Simulation summary

* Ru2BiO6 in P-31m, neutral O vacancy, 27-atom cell: AM05 near-Fermi-level density of states (DOS, window half-width ≈ 0.4 eV) 0.707 states/eV per atom
* MgZnLa2Sn2 in Immm, no. 71: DFT (LDA) near-Fermi-level density of states (DOS, window half-width ≈ 0.4 eV) 0.545 states/eV per atom, E_mix (ref. MgLaSn and ZnLaSn, both I4/mmm) -0.668 meV atom⁻¹
* Ti2CrIr in Fm-3m, no. 225: MVS near-Fermi-level density of states (DOS, window half-width ≈ 0.4 eV) 0.613 states/eV per atom, spin polarization around the Fermi energy -75.30 %, largest atomic spin magnetic moment 1.920 Bohr magnetons
* awaruite (Ni3Fe), substitutional molybdenum on the iron site (Mo_{Fe}), with 25% molybdenum: TM near-Fermi-level density of states (DOS, window half-width ≈ 0.4 eV) 0.909 states/eV per atom, spin polarization around the Fermi energy -45.58 %, M_tot per cell 14.57 Bohr magnetons, largest atomic spin magnetic moment 3.046 Bohr magnetons
* Y3Pd2Zn in P4/mmm: SCAN+rVV10 near-Fermi-level density of states (DOS, window half-width ≈ 0.4 eV) 0.627 states/eV per atom
* HfTiTaPd in P4mm, no. 99: r2SCAN+D3(BJ)-ATM near-Fermi-level density of states (DOS, window half-width ≈ 0.4 eV) 0.856 states/eV per atom
* In3GaTe4 in Cmmm, no. 65: DFT-PBEsol near-Fermi-level density of states (DOS, window half-width ≈ 0.4 eV) 0.423 states/eV per atom
* Ti2Sn in P63/mmc, no. 194, substitutional lutetium on the titanium site (Lu_{Ti}) (11-fold site), with 4.17% lutetium: HSE12s (remark: doubtful: the average over energy may be far from the value at the Fermi level itself, and can even change the other way) near-Fermi-level density of states (DOS, window half-width ≈ 0.4 eV) 0.480 states/eV per atom
* Sr2Ir3AgGa4 in P-4m2, no. 115: DFT-r2SCAN near-Fermi-level density of states (DOS, window half-width ≈ 0.4 eV) 0.445 states/eV per atom
* rocksalt ScS, substitutional lithium on the scandium site (Li_{Sc}), with 12.5% lithium: MS2 near-Fermi-level density of states (DOS, window half-width ≈ 0.4 eV) 0.439 states/eV per atom
* MgZrNi in P-62m, no. 189: AM05 near-Fermi-level density of states (DOS, window half-width ≈ 0.4 eV) 0.894 states/eV per atom
* Ti4AuZn in P4/mmm, no. 123, substitutional niobium on the titanium site (Nb_{Ti}) (next to 8 Ti and 4 Zn), sublattice concentration 1/16: WC near-Fermi-level density of states (DOS, window half-width ≈ 0.4 eV) 0.829 states/eV per atom